Calculations on an asymmetric Σ75 (3 -4 0)/(2 -11 10) coincidence site lattice boundary of 52.2° misorientation in CsCl-type RhAl with Rh substituted for Al (lowest arrangement found, 1.5 antisite atoms per nm²) with RPBE (remark: not checked against measurements) yield a segregation energy averaged over the antisite atoms (from a substitutional site in bulk RhAl, negative = favourable) of -1.52 eV.